Simulation summary

Within LAK, L21 AlScPd2 (r2SCAN structure) (remark: the lattice has imaginary phonons at 295 K in one or more functionals) is found to have a product ρλ of resistivity and mean free path (constant mean free path) of 9.58 ×10⁻¹⁶ Ω m².

Rh6SrAs4 in P-6m2 (r2SCAN structure) was studied in PBEsol, where its product ρλ of resistivity and mean free path (constant mean free path, along a) equals 18.9 ×10⁻¹⁶ Ω m², its product ρλ of resistivity and mean free path (constant mean free path, along c) equals 19.1 ×10⁻¹⁶ Ω m² and its product ρλ of resistivity and mean free path (constant mean free path, from the conductivity's mean over directions) equals 19.0 ×10⁻¹⁶ Ω m².

Within LAK, In3AgZr5 in P6_3/mcm (r2SCAN structure) is found to have a product ρλ of resistivity and mean free path (constant mean free path, along a) of 32.3 ×10⁻¹⁶ Ω m², a product ρλ of resistivity and mean free path (constant mean free path, along c) of 9.79 ×10⁻¹⁶ Ω m² and a product ρλ of resistivity and mean free path (constant mean free path, from the conductivity's mean over directions) of 18.3 ×10⁻¹⁶ Ω m².

HfAu in P4/nmm (r2SCAN structure) was studied in r2SCAN, where its product ρλ of resistivity and mean free path (constant mean free path, along a) equals 12.4 ×10⁻¹⁶ Ω m², its product ρλ of resistivity and mean free path (constant mean free path, along c) equals 23.0 ×10⁻¹⁶ Ω m² and its product ρλ of resistivity and mean free path (constant mean free path, from the conductivity's mean over directions) equals 14.7 ×10⁻¹⁶ Ω m².

Sn2Na5 in R-3m (r2SCAN structure) was studied in r2SCAN, where its product ρλ of resistivity and mean free path (constant mean free path, along a) equals 31.1 ×10⁻¹⁶ Ω m², its product ρλ of resistivity and mean free path (constant mean free path, along c) equals 49.2 ×10⁻¹⁶ Ω m² and its product ρλ of resistivity and mean free path (constant mean free path, from the conductivity's mean over directions) equals 35.4 ×10⁻¹⁶ Ω m².

SrHgPb in P63mc (r2SCAN structure) was studied in r²SCAN+SOC, where its product ρλ of resistivity and mean free path (constant mean free path, along a) equals 75.9 ×10⁻¹⁶ Ω m², its product ρλ of resistivity and mean free path (constant mean free path, along c) equals 99.3 ×10⁻¹⁶ Ω m² and its product ρλ of resistivity and mean free path (constant mean free path, from the conductivity's mean over directions) equals 82.4 ×10⁻¹⁶ Ω m².

Within HSE06, Pt2CuIn in P4/mmm (r2SCAN structure) is found to have a product ρλ of resistivity and mean free path (constant mean free path, along a) of 16.6 ×10⁻¹⁶ Ω m², a product ρλ of resistivity and mean free path (constant mean free path, along c) of 10.2 ×10⁻¹⁶ Ω m² and a product ρλ of resistivity and mean free path (constant mean free path, from the conductivity's mean over directions) of 13.7 ×10⁻¹⁶ Ω m².

AlMgY in P-62m (r2SCAN structure) was studied in PBEsol, where its product ρλ of resistivity and mean free path (constant mean free path, along a) equals 91.0 ×10⁻¹⁶ Ω m², its product ρλ of resistivity and mean free path (constant mean free path, along c) equals 41.3 ×10⁻¹⁶ Ω m² and its product ρλ of resistivity and mean free path (constant mean free path, from the conductivity's mean over directions) equals 65.0 ×10⁻¹⁶ Ω m².

Within PBEsol, Os2B3 in P63/mmc (r2SCAN structure) is found to have a product ρλ of resistivity and mean free path (constant mean free path, along a) of 12.6 ×10⁻¹⁶ Ω m², a product ρλ of resistivity and mean free path (constant mean free path, along c) of 25.8 ×10⁻¹⁶ Ω m² and a product ρλ of resistivity and mean free path (constant mean free path, from the conductivity's mean over directions) of 15.2 ×10⁻¹⁶ Ω m².

Ti2GeC MAX phase in P6_3/mmc (r2SCAN structure) was studied in r2SCAN, where its product ρλ of resistivity and mean free path (constant mean free path, along a) equals 11.5 ×10⁻¹⁶ Ω m², its product ρλ of resistivity and mean free path (constant mean free path, along c) equals 15.4 ×10⁻¹⁶ Ω m² and its product ρλ of resistivity and mean free path (constant mean free path, from the conductivity's mean over directions) equals 12.5 ×10⁻¹⁶ Ω m².

PdY in Cmcm (r2SCAN structure, axes a < c < b) was studied in r²SCAN+SOC, where its product ρλ of resistivity and mean free path (constant mean free path, along a) equals 12.2 ×10⁻¹⁶ Ω m², its product ρλ of resistivity and mean free path (constant mean free path, along b) equals 22.8 ×10⁻¹⁶ Ω m², its product ρλ of resistivity and mean free path (constant mean free path, along c) equals 8.91 ×10⁻¹⁶ Ω m² and its product ρλ of resistivity and mean free path (constant mean free path, from the conductivity's mean over directions) equals 12.6 ×10⁻¹⁶ Ω m².

Lu3Ni8Al in P63/mmc (r2SCAN structure) was studied in r2SCAN, where its product ρλ of resistivity and mean free path (constant mean free path, along a) equals 24.5 ×10⁻¹⁶ Ω m², its product ρλ of resistivity and mean free path (constant mean free path, along c) equals 12.7 ×10⁻¹⁶ Ω m² and its product ρλ of resistivity and mean free path (constant mean free path, from the conductivity's mean over directions) equals 18.7 ×10⁻¹⁶ Ω m².

Cd2Lu in P6/mmm was studied in RPBE (remark: not checked against measurements; the phonons aren't converged; the lattice has imaginary phonons at 295 K in one or more functionals), where its product ρλ of resistivity and mean free path (constant mean free path, along a) equals 13.1 ×10⁻¹⁶ Ω m², its product ρλ of resistivity and mean free path (constant mean free path, along c) equals 8.06 ×10⁻¹⁶ Ω m² and its product ρλ of resistivity and mean free path (constant mean free path, averaged over directions) equals 10.8 ×10⁻¹⁶ Ω m².

Within r2SCAN, Sn3PdBa in I4mm (r2SCAN structure) is found to have a product ρλ of resistivity and mean free path (constant mean free path, along a) of 17.8 ×10⁻¹⁶ Ω m², a product ρλ of resistivity and mean free path (constant mean free path, along c) of 25.8 ×10⁻¹⁶ Ω m² and a product ρλ of resistivity and mean free path (constant mean free path, from the conductivity's mean over directions) of 19.8 ×10⁻¹⁶ Ω m².

NiAs-type SnIr (r2SCAN structure) was studied in r²SCAN+SOC, where its product ρλ of resistivity and mean free path (constant mean free path, along a) equals 10.0 ×10⁻¹⁶ Ω m², its product ρλ of resistivity and mean free path (constant mean free path, along c) equals 15.6 ×10⁻¹⁶ Ω m² and its product ρλ of resistivity and mean free path (constant mean free path, from the conductivity's mean over directions) equals 11.4 ×10⁻¹⁶ Ω m².

Rh3YB2 in P6/mmm (r2SCAN structure) was studied in HSE06, where its product ρλ of resistivity and mean free path (constant mean free path, along a) equals 29.7 ×10⁻¹⁶ Ω m², its product ρλ of resistivity and mean free path (constant mean free path, along c) equals 5.72 ×10⁻¹⁶ Ω m² and its product ρλ of resistivity and mean free path (constant mean free path, from the conductivity's mean over directions) equals 12.4 ×10⁻¹⁶ Ω m².